Calculated properties

rev-vdW-DF2 predicts that Re interstitial impurity inside a free-standing trigonal-prismatic (2H) WSe2 monolayer (remark: the same atoms are lower as another defect; its charges may be different centres; such values missed their lab check) has a transition level above valence band (0/-1) of 0.92 eV, a transition level below conduction band (0/-1) of 0.68 eV and a transition level relative to the vacuum level (0/-1) of -4.39 eV.
RPBE//rev-vdW-DF2 gives the reaction Rh(MeCp)(chd)* → Rh(cyclo[CH2CHCHCHCHCH])(MeCp)* + H* on Rh(211) precovered with 7.9 NH per nm² (1.78 nm² cell, chd: 1,3-cyclohexadiene) (remark: the barrier may be too low, as DFT didn't follow the whole path) an energy of the transition state relative to the gas-phase reactant of 4.77 eV.
HSE06//r2SCAN+rVV10 gives fluorinated anatase TiO2(101), with 5.2 terminal F and 5.2 bridging F per nm², after adsorbing 0.9 HF per nm² (1.16 nm² cell) a shift of the vacuum level from the unmodified surface (against the potential deep in the slab) of -0.05 eV.
r2SCAN+rVV10 gives the etch step *Ga + *NH2 + HF(g) → *Ga-F + NH3(g) (HF turning NH2 into NH3; once the site has reacted with 1 HF) on GaN(10-10) with all top-layer Ga and N atoms singly terminated by NH2 and H, respectively (0.99 nm² cell) (remark: not checked against measurements; a better way to the gas may need less) a desorption energy of the gaseous product of 0.35 eV.
HSE06 on r2SCAN geometries predicts that an In atom (bonded to 5 O and 1 H; to 6 O without the defect; 2.17 Å from the defect) at an O vacancy holding two H (charge 0; as two H on metals; the missing O was bonded to 4 In; nearest metals In at 2.0 Å, In at 2.2 Å, In at 2.3 Å, In at 2.4 Å and In at 3.3 Å) in amorphous In2O3 (remark: such values missed their lab check, which had only other elements; a learned potential made the glass) has a quadrupole coupling C_Q of ¹¹⁵In of 199 MHz.
DFT (r2SCAN) gives a defect pair of a S atom occupying an O lattice site and a Sr atom occupying a Hf lattice site in m-HfO2 (charge +2, at a 3-fold site of O, C1 symmetry, atom: the defect's S, with 2 O, 4 Hf and 1 Sr as neighbours) an on-site force constant (stiffest axis, with all other atoms held) of 35.7 eV/Å², an on-site force constant (middle axis, with all other atoms held) of 24.8 eV/Å² and an on-site force constant (softest axis, with all other atoms held) of 19.3 eV/Å².
HSE06 ΔSCF on r2SCAN geometries gives a defect pair of a Cl atom occupying an O lattice site and an Y atom occupying a Zr lattice site in monoclinic ZrO2 (charge 0, on the O site with 3 Zr at 2.05 to 2.16 Å, atom: Cl with 4 Zr at 2.44 to 3.28 Å, 9 O at 2.62 to 3.02 Å and 1 Y at 2.69 Å, part of the defect) (remark: such values missed their lab check, which had only other elements) a core-level Cl 2p binding-energy shift (relative to Cl on O's site at charge +1) of -0.27 eV.
hybrid DFT (HSE06) gives a defect pair of a Be atom occupying a Ga lattice site and a Be atom occupying a Ga lattice site in β-Ga2O3 (charge -1, spin 1/2, on the Ga site with 4 O at a mean 1.84 Å and the Ga site with 4 O at a mean 1.84 Å, about Cs symmetry, nucleus: Ga with 6 O at 1.94 to 2.06 Å, 3.22 Å from the atom with the most spin) (remark: the isotropic part lacks core polarization) an isotropic ⁶⁹Ga hyperfine coupling a of -1.97 MHz and an axial ⁶⁹Ga hyperfine coupling b (A∥ = a + 2b) of 0.55 MHz.
LAK on r2SCAN geometries predicts that an O atom (bonded to 1 Ga and 2 Zn; 2.90 Å from the defect) at interstitial H (charge +1; as a hydroxyl; nearest metals Zn at 2.2 Å, Ga at 2.5 Å, Zn at 2.5 Å, Zn at 2.9 Å and Ga at 3.0 Å) in a-Ga-Zn-O (cation ratio Ga:Zn = 1:2) (remark: such values missed their lab check; a learned potential made the glass) has a quadrupole coupling C_Q of ¹⁷O of 4.14 MHz.
rev-vdW-DF2 gives the band of the Hf-O stretch of OH bonded to Hf (one mode per cell) at the reacting site before the step Hf-O-H* + Ti(OMe)4 → Hf-O-Ti(OMe)3* + MeOH (earlier: HfCl4 binds at O-H and loses Cl as HCl, then H2O replaces the grafted group's Cl with OH, releasing HCl (three times)) on α-cristobalite SiO2(101) slab bearing 4.9 single silanols (≡Si-OH) per square nanometer of surface (1.6 nm² cell) (remark: not checked against measurements; less sure, as it couples to atoms that were held) an infrared intensity (per cell, field normal to the surface) of 96 km/mol.
DD-PBE0 on HSE06 geometries gives a defect pair of a W atom occupying a Hf lattice site and an Y atom occupying a Hf lattice site in HfZrO4 (Pc, no. 7) (polar orthorhombic phase, Hf and Zr in alternate (001) planes, charge 0, spin 1/2, about C1 symmetry, nucleus: Hf with 7 O at 2.08 to 2.22 Å, 3.75 Å from the atom with the most spin) a net spin on the atom (in its Voronoi cell) of 0.002 electrons.
PBE0-D3(BJ)/SMD//B3LYP-D4 predicts that the aqueous reaction S(O)2(OH)(OOH) + Ge(OH)(GeH3)3 → H2SO4 + Ge(OH)(GeH3)2(OGeH3) (undissociated molecules at 1 mol/L in pure water, no explicit solvent) (remark: checked against only a few measurements) has a Gibbs energy of reaction at 25 °C of -368.3 kJ/mol.
ωB97M-V/SMD//B3LYP-D4 gives the wet chemical oxidation of the Si-Sn bond in SiGeSn (cluster model SiF3-SnH3) by HO2⁻ in water (3 further explicit waters, etchant at 1 mol/L, multistep oxidation) (remark: this method missed its lab check) an electronic energy of the seventh transition state relative to the separated reactants (Sn-O forms, Si-Sn breaks, O-O breaks and 3 H transfers) of -84.3 kJ/mol.
HISS gives interstitial H in amorphous In-Ga-Sn-Zn oxide (In:Ga:Sn:Zn = 2:1:1:2) (mean over samples) (remark: a learned potential made the glass; the activation energy is too high, to judge by measurements on In-Ga-Zn oxides) a long-range migration barrier from the deepest site (charge +1) of 1.51 eV.
r2SCAN+rVV10 predicts that the etch step (*C)2(*CH)CH + HCl(g) → (*C)2(*CH)CCl + H2(g) (HCl replacing H) on diamond(100)-(2×1) with 1 H per dimer carbon (2 per dimer) (1.01 nm² cell) (remark: its k-points omit Γ, so the gap may be too wide) has a calculated gap of the thin slab with its surface states (before the step) of 4.36 eV, a calculated gap of the thin slab with its surface states (at the transition state) of 0.93 eV and a calculated gap of the thin slab with its surface states (after the step, with any gaseous product gone) of 4.38 eV.
DFT (PBEsol) gives Pca2₁ ZrO2 with an uncompensated oxygen-vacancy concentration of 1.56% of the O sublattice ((111) film at -2% biaxial strain, Zr32O63 cell, uniform polarization reversal with oxygen crossing the cation planes, through Pbcm) (remark: the same calculation in r2SCAN+rVV10 missed its lab check; real films switch at far lower fields) an intrinsic coercive field from the path's steepest slope (forward) of 13.2 MV/cm and an intrinsic coercive field from the path's steepest slope (backward) of 13.8 MV/cm.
HSE06 ΔSCF on r2SCAN+rVV10 geometries gives a Cl atom (bonded to Si; Cl-Si 2.04 Å; one of 4 alike) of intact adsorbed Si2Cl6 on adsorbate-free Ge(100) with buckled Ge-Ge dimers in a p(2×2) arrangement (coverage 0.78 per nm²) (remark: not checked against measurements; at best metastable, as a reacted form is lower) a core-level Cl 2p3/2 binding-energy shift (relative to Cl bonded to Si in gaseous Si2Cl6) of -2.24 eV.
DFT (r2SCAN) predicts that an extra Li atom in amorphous Ni50Ta50 (relaxed from the largest voids, mean over sites) (remark: a learned potential made the glass) has a Bader charge of Li (at the easiest hop's saddle) of 0.79 e, a Bader volume of Li (at the easiest hop's saddle) of 2.6 Å³, a magnetic moment of Li (at the easiest hop's saddle) of 0 μB and a distance from Li to its nearest atom (at the easiest hop's saddle) of 2.04 Å.
HSE06 on r2SCAN+rVV10 geometries gives an antiparallel-stacked AlTe bilayer (GaSe structure) in AbbA/BaaB stacking (sites lettered from the bottom, anions in capitals) (remark: not checked against measurements) a calculated band gap of 1.99 eV.
HSE06 on r2SCAN geometries predicts that In2O3 (Ia-3) with Mn on 3.12% of the In sites (9.5×10²⁰ cm⁻³) (periodic array of neutral dopants, site beside 6 O, at the undoped r2SCAN lattice, site symmetry 2, no spin-orbit coupling) (remark: not checked against measurements; another form is close in energy, and other methods may prefer it; other states lie between the host-like edges) has a calculated change in the band gap on doping (between the host-like band edges) of 0.048 eV and a calculated gap between the doped cell's filled and empty bands (at the sampled k-points) of 2.040 eV.
HSE06 ΔSCF on r2SCAN geometries predicts that an In atom (neighbours O at 2.06, 2.08, 2.16, 2.22 and 2.27 Å; nearest metal Zn at 2.98 Å) in a-In–Ga–Zn–O with cation ratio In:Ga:Zn = 1:1:4 (defect-free, quenched sample 6) (remark: not checked against measurements; a learned potential made the glass) has a core-level In 3d binding-energy shift (relative to its element's mean in the defect-free film) of -0.07 eV.
HSE06 on r2SCAN geometries predicts that an O atom (bonded to 4 Zn; 2.67 Å from the defect) at interstitial H (charge -1; as H on metal; nearest metals Ga at 1.5 Å, Zn at 2.1 Å, Ga at 2.7 Å, Zn at 2.9 Å and Ga at 3.1 Å) in a-Ga-Zn-O (cation ratio Ga:Zn = 1:1) (remark: such values missed their lab check; a learned potential made the glass; usually not the lowest form at this charge; includes a lasting rearrangement of the glass) has a quadrupole coupling C_Q of ¹⁷O of 3.41 MHz.
RPBE//rev-vdW-DF2 gives AlHBr* → AlH* + Br* on the Al-terminated D0₂₃ ZrAl3(110) surface (remark: this method puts whole depositions too far uphill) a reaction energy (each species adsorbed separately) of -0.03 eV.
DFT (PBEsol) predicts that vacancy-compensated La-doped ZnO in the layered hexagonal phase, kept flat, with 8.33% La and 4.17% vacancies per cation site (stress-free, one quasi-random Zn42La4O48 cell) (remark: not checked against measurements) has a lattice constant a of 3.443 Å and a lattice constant c of 4.610 Å.
RPBE predicts that interstitial F at the coincidence interface of Al3Sc(111) with N-terminated WC-type TaN(0001) (one solute atom per 0.87 nm², matched at 1:4 surface cells, rotated by 0°, TaN strained by -1.6% and -1.6%) (remark: the same calculation in r2SCAN missed its lab check; an idealized interface, with no sites tried inside the TaN; the fracture surfaces are metastable; the conductor would break within itself first) has a Rice-Wang change in the work of separation per solute atom (negative if embrittling) (solute on the Al3Sc fracture surface) of -1.61 eV.
CCSD(T)//PBE0-D3(BJ) predicts that the gas-phase reaction Cr(CO)3 → Cr(CO)2 + CO (remark: a ground state's spin is unsure; the program warned about an electronic state) has a bond dissociation enthalpy at 298 K of 124.7 kJ/mol.
r2SCAN+rVV10 gives polar orthorhombic (Pca21) ZrO2 with Y on 6.25% of the cation sites and V on 6.25% of the cation sites (stress-free, one quasi-random Zr28Y2V2O64 cell, uniform polarization reversal with the polar and spacer layers swapping roles) (remark: not checked against measurements) an energy of the reversed state relative to the start, with the dopants left in place of 0.4 meV per formula unit and a spontaneous polarization (half the charge switched along c) of 41.3 μC/cm².
DFT (r2SCAN) gives a Be atom occupying a B lattice site in NbB2 (P6/mmm, no. 191) (remark: not checked against measurements; the ideal crystal is unstable in this method) a solution energy (against bulk Be and bulk B) of -0.04 eV.
PBE0-D3(BJ)/SMD//B3LYP-D4 gives the aqueous cleavage of the Si-H bond of Si-H on the dimer of a nine-atom cage cut from Si(100) and capped with H (a cluster model of silicon) by NH2O⁻ (3 further explicit waters, etchant at 1 mol/L, associative path) (remark: this method missed its lab check; the change with temperature is unreliable) a log10 of the Eyring rate per bond in s⁻¹ (80 °C, 1 mol/L of etchant) of -0.1.
r2SCAN+rVV10//rev-vdW-DF2 gives the sublimation 1/2 Cd2(C12H28NP2Se2)2(Me)2(s) → CdC13H31NP2Se2(g) (C12H28NP2Se2 has SMILES CC(C)P(=[Se])(N=P([Se-])(C(C)C)C(C)C)C(C)C) (molecular crystal, space group P-1, 1 formula unit per primitive cell) (remark: the same calculation in rev-vdW-DF2 missed its lab check on differences between like compounds) a static sublimation energy (no vibrations) of 158.2 kJ/mol and a sublimation enthalpy at 298 K of 154.0 kJ/mol.
HSE06 on r2SCAN geometries gives a Ga atom (bonded to 4 O; 3.84 Å from the defect) at an O vacancy (charge 0; the missing O was bonded to 1 In and 2 Ga; nearest metals Ga at 1.5 Å, Ga at 1.8 Å, In at 2.9 Å, In at 2.9 Å and Zn at 3.2 Å) in a-In–Ga–Zn–O with cation ratio In:Ga:Zn = 1:2:1 (remark: such values missed their lab check; a learned potential made the glass) a quadrupole coupling C_Q of ⁷¹Ga of 31.6 MHz.
RPBE//rev-vdW-DF2 predicts that the elementary step WOF* → WF* + O* on Si-terminated WSi2(112) (tetragonal phase) at an initial O* coverage of 9.6 nm⁻² (1.24 nm² cell) (remark: the surface itself rearranges; the layer rearranges into a higher form than its reference, and a lower one may exist; the layer has a lower arrangement that the search missed; the barrier may be too high, as the path starts above the reactants' lowest state; the saddle has no imaginary mode on a rigid slab; the search may have missed a lower arrangement of the layer; may include a further rebuilding of the surface; the barrier may be too low, as DFT didn't follow the whole path) has an activation barrier from the adsorbed reactant of 2.02 eV.